DFT results

crystal & space group & case & functional & remark & result \\
\hline
ordered InCl$_{0.5}$Br$_{0.5}$ & Amm2, #38 & - & GGA-PBE & - & harmonic mean of the directional hole effective masses 0.393 m0 \\
Al$_4$Sb$_3$Bi & Pmm2, #25 & - & LDA & - & harmonic mean of the directional hole effective masses 0.154 m0 \\
zinc metastannate & R32, #155 & pressure: 10 GPa & rigid-ion Morse (force field) & - & V/N 10.6 Å^3/atom \\
CuAu-I ordered In$_{0.5}$Ga$_{0.5}$As & - & pressure: 4.5 GPa & GGA-PBEsol & without LO-TO splitting & highest optical phonon frequency at Γ 265 cm^-1 \\